Computed values

Calculations on rhombohedral In2PN in #160 with PBE+D3 yield a DOS within ~0.2 eV of EF of 0.119 states/eV per atom. Calculations on Al2PAs in R3m (-0.5% biaxial strain in the (0001) plane) with DFT (PBEsol) yield a softest optical mode frequency at q = 0 (negative if unstable) of 84.87 cm⁻¹ and an orientationally averaged electronic relative permittivity εr,∞ of 8.883.